Computed values

Q: What does HSE06 give for HfNb2Sn(010) surface (#11) (7.2 Å thick film)?
A: The density of states within about 0.2 eV of the Fermi energy is 0.853 states/eV per atom.

Q: What does PBEsol give for CaMgZn2Al(100) surface (#119) (12.6 Å thick film)?
A: The density of states within about 0.2 eV of the Fermi energy is 0.608 states/eV per atom.

Q: What does LDA give for Nb2VSe4(010) surface (#12) (6.9 Å thick film) (remark: not the ground state)?
A: The density of states within about 0.2 eV of the Fermi energy is 0.595 states/eV per atom, the DOS spin polarization near EF is 62.12 % and the largest single-site spin moment (m_max) is 2.593 μ_B.

Q: What does SG4 give for YHfCu4(110) surface (#123) (9.4 Å thick film)?
A: The density of states within about 0.2 eV of the Fermi energy is 0.632 states/eV per atom.

Task: estimate the r²SCAN+SOC result for Y2Cu2Ga (#15).
Answer: density of states within about 0.2 eV of the Fermi energy 0.561 states/eV per atom

Task: estimate the HSE03 result for Ti4AuInC2 (#187).
Answer: density of states within about 0.2 eV of the Fermi energy 0.591 states/eV per atom

Q: What does HSE06 give for BaCuSi (#187)?
A: The density of states within about 0.2 eV of the Fermi energy is 0.387 states/eV per atom and the mean carrier speed at the Fermi energy is 6.561 10⁵ m/s.

Task: estimate the PBEsol result for Ti3TaSn2 (#164).
Answer: density of states within about 0.2 eV of the Fermi energy 0.761 states/eV per atom, arithmetic mean of the Voigt and Reuss shear moduli 55.76 GPa, Hill Young's modulus EH 147.5 GPa, C11 219.9 GPa, C12 115.1 GPa and C13 82.97 GPa